Zr3C2S (#194) / r²SCAN / cell volume per atom: 14.7 Å^3/atom
HfH2Te (R-3m) / r2SCAN+rVV10 / incompressibility: 49 GPa
Sc2Zr5O13 (#146) / r²SCAN / static k value: 30.0
MgCr2S4 (magnesium thiochromite) (#12) / r²SCAN / E_f: -1.23 eV atom⁻¹
orthorhombic zinc germanium nitride / HSE / HSE06 lattice thermal conductivity along the most conductive direction at 300 K: 66.43 W m-1 K-1
Ga3AlN4 (#6) / r²SCAN / phononic thermal conductivity κph parallel to the crystallographic a axis at 300 K from the BTE at the r2SCAN level: 126.54 W m-1 K-1 / lattice thermal cond. κ_latt ∥ b (T = 300 K, r2SCAN, Boltzmann eq.): 164.85 W m-1 K-1 / κL along c at 300 K (r2SCAN-BTE): 132.27 W m-1 K-1 / MFP below which phonons contribute 50% of κ_lat at 300 K (r²SCAN, BTE): 606.0 nm / isotopically pure average lattice thermal conductivity at 300 K (r2SCAN, BTE): 152.21 W m-1 K-1 / four-phonon contribution to the total scattering rate of heat-carrying phonons at 300 K (BTE, r2SCAN): 3.0 %
zircon-type LuVO4 (I41/amd) / r2SCAN+D4 / maximum M2 (longitudinal acoustic mode): 3.42 10⁻¹⁵ s³/kg / max. Brillouin FOM (n⁷p²/ρv): 207.2 10⁻⁹ m² s/kg / dn_avg/dP: 3.31 10⁻³ per GPa / max. stress optical coefficient (SOC): 13.1 per TPa
SrAu2O4 (#88) / r2SCAN0 / calculated band-gap energy: 4.37 eV